First-principles data

Formula  Symmetry  System  Functional  Remark  Result
Rh2Au3Zn4  P-3m1  neutral Au vacancy (next to 3 Au, 4 Rh and 7 Zn), 36-atom cell, from the pure elements  r²SCAN  -  defect formation energy 0.70 eV
Sc2Ni3Si  P63/mmc  (10-10) surface, 8.6 Å film  r²SCAN  -  surface energy γ 1.99 J m-2
In9GaSn2  Pmmm  -  mBEEF  doubtful: the k-mesh, or the interpolation on it, may be too coarse  D(E) averaged from about 0.4 eV below to about 0.4 eV above EF 0.371 states/eV per atom
Al3Ga5As7Sb  Pm  -  GGA-PBEsol  -  theoretical Eg 0.28 eV
ordered Mg0.5Zn0.5S  Pnma  -  HSE  -  heat of formation -1.20 eV/atom
Ba3Tm2O5Cl2  I4/mmm  -  OFR2  -  maximum local spin moment 1.845 Bohr magnetons
MgPrPtIn3  Pmma  -  GGA-PBEsol  -  crystal density 8.799 g/cm3; mean nearest-neighbour distance 2.784 Å; lattice constant a 8.281 Å; lattice parameter b 4.314 Å; lattice parameter c 7.446 Å; average nearest-neighbor distance around Pr (CN = 13) 3.398 Å
Al8N7P  Cm  V_Al^× defect (site 2 of 8), 32-atom supercell  TM  doubtful  theoretical largest gap near EF 0.616 eV
Li9SbAs2  Immm  -  RPA@r2SCAN  -  mixing energy relative to Li3Sb and Li3As in the Fm-3m structure 6.529 meV atom⁻¹
LaSbP2(010)  Cm  4.0 Å slab  HLE17  -  ionization energy 6.44 eV
SrMnIrP2  I-4m2  -  mBEEF  doubtful: it includes the strain energy of another functional's geometry  heat of formation -0.71 eV/atom
Nb2TiSiC4  P3m1  V_Nb^× defect (site 1 of 2), 32-atom cell, chemical potentials of the pure elements  AM05  doubtful: it includes the strain energy of another functional's geometry  defect formation energy 4.16 eV
Tl2GeF6 (thallium hexafluorogermanate)  P-3m1  -  N12  -  theoretical minimum direct band gap 4.910 eV
Sr2SbBr  -  film, in (001) orientation,, film thickness ~10 Å, {100}-oriented with respect to the parent cubic axes  GGA-PBEsol  -  conduction band minimum below the vacuum level 2.84 eV
YTi2Co3(110)  P4/mmm  10.5 Å slab  HSE  -  WF 3.79 eV
Ga24Al8AsN27P4  P3m1  -  DFT-LDA  -  D(E) averaged from about 0.4 eV below to about 0.4 eV above EF 0.047 states/eV per atom
CaPd2P2  P2/m  V_Ca^× defect, 30-atom supercell  HSE  -  D(E) averaged from about 0.4 eV below to about 0.4 eV above EF 0.239 states/eV per atom
B11 TiAg  -  Ni_Ag defect, Ni doping level: 6.25%  AM05  -  D(E) averaged from about 0.4 eV below to about 0.4 eV above EF 0.582 states/eV per atom
Sc2ZrPd3  P4/mmm  V_Zr^× defect, 24-atom supercell  GGA-PBEsol  -  D(E) averaged from about 0.4 eV below to about 0.4 eV above EF 0.773 states/eV per atom
PbAt2  R-3m  -  r2SCAN+rVV10  -  directionally averaged hole effective mass (harmonic mean) 0.576 m0
RbCo3O6  -  film, in (010) orientation,, ~13 Å thick, indexed on the ordered crystal's axes  GGA-PBEsol  -  lattice constant a 4.838 Å; lattice parameter b 6.761 Å; mean nearest-neighbour distance 1.928 Å; geometric thickness (center to center of the outermost atoms) 11.08 Å
In3AlP3Sb  Pm  Bi_Sb defect, 1 out of 4  HSE  -  ΔE_sub 0.61 eV
stannite-type Cu2CdGeTe4  -  Mg_Cd defect, 1 out of 4  r²SCAN  -  lattice constant a 6.183 Å; lattice parameter c 11.97 Å; average nearest-neighbor distance at the 4-coordinate dopant site 2.812 Å; lattice volume change on a per-atom basis -0.161 %
RhNi3  -  film, in (100) orientation,, ~8 Å thick ({0001} of the parent hexagonal lattice)  r²SCAN  -  D(E) averaged from about 0.2 eV below to about 0.2 eV above EF 1.220 states/eV per atom; electron spin polarization in an energy window around EF -75.46 %; maximum local spin moment 0.996 Bohr magnetons
Sc2InN(10-10)  P63/mmc  5.6 Å slab  PET-MAD-S 1.6 (machine-learned potential)  -  surface energy γ 1.58 J m-2
TiRhPtZn(100)  I-4m2  6.0 Å slab  r²SCAN  -  mean nearest-neighbour distance 2.593 Å; slab thickness between the outermost nuclei 4.457 Å; smallest interatomic separation 2.516 Å
VPd2NiGe2  P-4m2  -  r²SCAN  -  D(E) averaged from about 0.4 eV below to about 0.4 eV above EF 0.638 states/eV per atom; electron spin polarization in an energy window around EF -26.32 %; maximum local spin moment 1.891 Bohr magnetons
La2Ni3PtGe4  P-4m2  -  HSE  -  theoretical Eg 0.00 eV
Ba4Au3Zn  Pmm2  Ga_Zn defect, 1 out of 4  GGA-PBEsol  -  D(E) averaged from about 0.4 eV below to about 0.4 eV above EF 0.732 states/eV per atom
InGa2AlO6(11-20)  R-3  7.8 Å slab  r2SCAN+D4  -  theoretical minimum direct band gap 2.751 eV
Ti2TaMo3(11-20)  P3m1  4.5 Å slab  r2SCAN+SOC  -  WF 4.57 eV
Hf4PdGa  P4/mcc  Cd substituting for Pd, 1 in 4  PBEsol+DMFT  -  maximum long-time d-shell magnetic moment in the paramagnetic phase 0.019 Bohr magnetons; largest instantaneous d-shell magnetic moment 0.823 Bohr magnetons